First-principles data

| Compound | Symmetry | System | Method | Remark | Hole mass (harmonic mean over directions) [m_e] |
|---|---|---|---|---|---|
| Ba$_3$As$_2$S$_8$ | P$\bar{3}$m1, no. 164 | +1.5% biaxial strain in the (0001) plane, other dimensions held | r²SCAN | doubtful | 0.864 |